Simulation summary

When a Te(Cd) center in cubic CdTe (charge 0, atom: Te with 3 Cd at 2.76 Å, 2.8 Å from the defect) is calculated with PBEsol ΔSCF on r2SCAN geometries (remark: such values missed their lab check, which had only other elements), the Te 3d core-level shift relative to the perfect crystal is -0.56 eV.